Computed values

In2Ga2As3Sb (R3m), (11-20) surface, 6.4 Å film by DFT (PBEsol) => surface energy per unit area 0.58 J m-2